First-principles data

rev-vdW-DF2 gives CH₃CH₂CH₂ adsorbed on the nitrogen-terminated (10-11) face of epsilon-phase TaN a net Bader charge on the adsorbate of -0.45 e, a work function change on adsorption (one adsorbate per 1.12 nm²) of -0.53 eV and a highest harmonic wavenumber of the adsorbate of 3027 cm-1.

r²SCAN+rVV10 predicts that RuCp2 adsorbed on amorphous Si3N4 with 4.3 NH2 and 4.3 NH per nm² (coverage 0.86 per nm², intact) (remark: one small patch, and a learned potential made the glass; the surface is metastable, as it has a lower form) has a net Bader charge on the adsorbate of 0.00 e and a vacuum level shift on adsorption of -0.13 eV.

r²SCAN+rVV10 predicts that TiCl₄ on a hydroxylated hexagonal La₂O₃(0001) slab with 10.0 surface OH per nm² (non-dissociative adsorption, θ = 0.83 nm⁻²) (remark: one of several forms of this termination; the surface is metastable, as it has a lower form; a bond of the surface opens) has a net Bader charge on the adsorbate of -0.57 e and a vacuum level shift on adsorption of 1.70 eV.

rev-vdW-DF2 predicts that CH₂CH₂OH on Mo(110) has a net Bader charge on the adsorbate of -0.53 e, a work function change on adsorption (one adsorbate per 1.12 nm²) of -0.81 eV and a highest harmonic wavenumber of the adsorbate of 3467 cm-1.

r²SCAN+rVV10 gives acetone adsorbed on α-cristobalite SiO2(101) with 2.4 OSiMe3 and 2.4 OH per nm² (coverage 0.61 per nm², intact) (remark: distant slab atoms move, so it may depend on the cell's size; one of several forms of this termination; at best metastable, as a reacted form is lower in r2SCAN+rVV10) a net Bader charge on the adsorbate of 0.02 e and a vacuum level shift on adsorption of -0.35 eV.

r²SCAN+rVV10 predicts that Zr(NEtMe)4 adsorbed on a free sheet of graphene (non-dissociative adsorption, θ = 0.77 nm⁻²) has a net Bader charge on the adsorbate of 0.01 e and a work function change on adsorption of -0.14 eV.

rev-vdW-DF2 predicts that CH₃C-precovered Rh(111) (6.0 CH₃C per nm²) with adsorbed CH₂CH (surface cell area 1.01 nm²) has a net Bader charge on the adsorbate of -0.27 e, a work function change on adsorption of -0.07 eV and a highest harmonic wavenumber of the adsorbate of 2977 cm-1.

r²SCAN+rVV10 predicts that NH adsorbed on Ru(0001), with a quarter layer of O in hcp hollows (2×2) (coverage 0.99 per nm², intact) has a net Bader charge on the adsorbate of -0.62 e, a work function change on adsorption of -0.24 eV and a magnitude of the adsorbate's Hirshfeld spin moment of 0.00 μB.

rev-vdW-DF2 predicts that (CH3)3CNH adsorbed on Si-terminated hexagonal MoSi2(10-11) has a net Bader charge on the adsorbate of -0.71 e, a work function change on adsorption (one adsorbate per 1.07 nm²) of -0.77 eV and a highest harmonic wavenumber of the adsorbate of 3149 cm-1.

rev-vdW-DF2 predicts that TiBr/Al₃Ti(110) (Al-terminated) (remark: the program warned about an electronic state) has a net Bader charge on the adsorbate of 0.41 e, a work function change on adsorption (one adsorbate per 1.4 nm²) of 0.46 eV and a highest harmonic wavenumber of the adsorbate of 353 cm-1.

rev-vdW-DF2 gives NH₂N on Ni(111) a net Bader charge on the adsorbate of -0.40 e, a work function change on adsorption (one adsorbate per 0.85 nm²) of -0.88 eV and a highest harmonic wavenumber of the adsorbate of 3464 cm-1.

rev-vdW-DF2 predicts that adsorbed PH₂ on the Si-terminated (011) surface of MnP-type RhSi (axis convention b < a < c) has a net Bader charge on the adsorbate of 0.07 e, a work function change on adsorption (one adsorbate per 1.58 nm²) of -0.21 eV and a highest harmonic wavenumber of the adsorbate of 2327 cm-1.

rev-vdW-DF2 gives AlI4 adsorbed on Al/Sc-terminated Al3Sc(111) (remark: some starts fell apart, so it may be short-lived) a net Bader charge on the adsorbate of -0.72 e, a work function change on adsorption (one adsorbate per 1.16 nm²) of 0.43 eV and a highest harmonic wavenumber of the adsorbate of 360 cm-1.

r²SCAN+rVV10 predicts that HfCl₄ on aminated m-HfO₂(001) (3.8 bridging NH₂ and 3.8 bridging OH per nm²) (non-dissociative adsorption, θ = 0.95 nm⁻²) (remark: the surface is metastable, as it has a lower form) has a net Bader charge on the adsorbate of -0.13 e and a vacuum level shift on adsorption of 1.51 eV.

r²SCAN+rVV10 gives PCl₃ on θ = 0.25 ML O (fcc hollows, 2×2) on Ir(111) (non-dissociative adsorption, θ = 0.98 nm⁻²) (remark: at best metastable, as a reacted form is lower in r2SCAN+rVV10) a net Bader charge on the adsorbate of 0.22 e and a work function change on adsorption of -0.41 eV.

r²SCAN+rVV10 predicts that Mo(CO)₆ on the unpassivated (111) face of bixbyite-phase In₂O₃ (non-dissociative adsorption, θ = 0.56 nm⁻²) (remark: the gap nearly closes, so it's sensitive to the cell and method; a bond of the surface opens) has a net Bader charge on the adsorbate of -0.09 e and a vacuum level shift on adsorption of 0.64 eV.

r²SCAN+rVV10 predicts that COS on the 2×1 Si(100) surface, each dimer half OH- and half H-terminated, with the OH ends all on one side of the row (non-dissociative adsorption, θ = 0.85 nm⁻²) (remark: at best metastable, as a reacted form is lower in r2SCAN+rVV10) has a net Bader charge on the adsorbate of -0.01 e and a vacuum level shift on adsorption of -0.16 eV.

r²SCAN+rVV10 gives SiMe3Cl adsorbed on bare Si0.5Ge0.5(100), with buckled dimers (p(2×2)) (non-dissociative adsorption, θ = 0.82 nm⁻²) (remark: one random arrangement of the alloy; at best metastable, as a reacted form is lower in r2SCAN+rVV10) a net Bader charge on the adsorbate of 0.02 e and a vacuum level shift on adsorption of -1.07 eV.

r²SCAN+rVV10 gives ZrCl₄ adsorbed at the bare (110) facet of GaAs (non-dissociative adsorption, θ = 0.74 nm⁻²) a net Bader charge on the adsorbate of -0.13 e and a vacuum level shift on adsorption of 0.47 eV.

rev-vdW-DF2 predicts that atomic O adsorbed on Al-terminated θ-CuAl2(001) precovered with 10.9 O per nm² (surface cell area 1.46 nm²) (remark: the surface itself rearranges; the layer rearranges into a higher form than its reference, and a lower one may exist; the layer has a lower arrangement that the search missed; may include a further rebuilding of the surface) has a net Bader charge on the adsorbate of -1.71 e, a work function change on adsorption of -0.12 eV and a highest harmonic wavenumber of the adsorbate of 656 cm-1.

r²SCAN+rVV10 gives Hf(MeCp)2Me(OMe) adsorbed on bare Cu(111) (non-dissociative adsorption, θ = 0.67 nm⁻²) a net Bader charge on the adsorbate of 0.04 e and a work function change on adsorption of -1.02 eV.

rev-vdW-DF2 gives TiF adsorbed on Al-terminated γ-TiAl(110) a net Bader charge on the adsorbate of 0.42 e, a work function change on adsorption (one adsorbate per 1.37 nm²) of 0.39 eV and a highest harmonic wavenumber of the adsorbate of 664 cm-1.

r²SCAN+rVV10 gives ethyl thiol on an unpassivated palladium (111) surface (non-dissociative adsorption, θ = 0.95 nm⁻²) a net Bader charge on the adsorbate of 0.18 e and a work function change on adsorption of -1.12 eV.

rev-vdW-DF2 gives Ru(CH₃CH(CH₂)CH₃)F₄ adsorbed on RuAl(100) terminated by a layer of Al atoms a net Bader charge on the adsorbate of -2.87 e, a work function change on adsorption (one adsorbate per 1.07 nm²) of 1.26 eV and a highest harmonic wavenumber of the adsorbate of 3021 cm-1.

r²SCAN+rVV10 gives SiH2(NHtBu)2 adsorbed on fluorinated α-Al2O3(0001), with 15.3 bridging F per nm² (coverage 0.73 per nm², intact) a net Bader charge on the adsorbate of 0.04 e and a vacuum level shift on adsorption of -0.03 eV.

r²SCAN+rVV10 predicts that HfCl4 adsorbed on GaN(10-10), with one OH on each top Ga and one H on each top N (coverage 1.01 per nm², intact) has a net Bader charge on the adsorbate of -0.12 e and a vacuum level shift on adsorption of 1.46 eV.

r²SCAN+rVV10 predicts that WF₆ adsorbed on the clean Ti(0001) surface (non-dissociative adsorption, θ = 0.84 nm⁻²) (remark: partly dissociated, with a bond stretched by over 18%; the slab's magnetism is unchecked; the slab's magnetism is probably much exaggerated; at best metastable, as a reacted form is lower in r2SCAN+rVV10; some Bader basins are ill defined) has a net Bader charge on the adsorbate of -1.86 e.

rev-vdW-DF2 predicts that SiI2OCH3 adsorbed on Si-terminated ZrSi2(021) (axes c < a < b) has a net Bader charge on the adsorbate of -0.47 e, a work function change on adsorption (one adsorbate per 0.92 nm²) of -0.46 eV and a highest harmonic wavenumber of the adsorbate of 3027 cm-1.

r²SCAN+rVV10 predicts that AlHMe2 adsorbed on bare anatase TiO2(101) (coverage 0.86 per nm², intact) has a net Bader charge on the adsorbate of 0.24 e and a vacuum level shift on adsorption of 0.19 eV.

rev-vdW-DF2 predicts that CH2C(CH2)N adsorbed on Ni/Si-terminated NiSi(111) (remark: the surface itself rearranges) has a net Bader charge on the adsorbate of -1.96 e, a work function change on adsorption (one adsorbate per 1.16 nm²) of -0.52 eV and a highest harmonic wavenumber of the adsorbate of 3037 cm-1.

rev-vdW-DF2 gives Co(tmeda) adsorbed on Si-terminated CoSi2(111) precovered with 16.1 Si per nm² (1.12 nm² cell, tmeda: tetramethylethylenediamine) a net Bader charge on the adsorbate of -0.31 e, a work function change on adsorption of -2.05 eV and a highest harmonic wavenumber of the adsorbate of 3049 cm-1.

r²SCAN+rVV10 gives atomic Cl adsorbed on bare TiN(111), ending in Ti (coverage 1.08 per nm²) (remark: the slab's magnetism is unchecked; the slab's magnetism is probably much exaggerated) a net Bader charge on the adsorbate of -0.81 e, a work function change on adsorption of -0.11 eV and a magnitude of the adsorbate's Hirshfeld spin moment of 0.10 μB.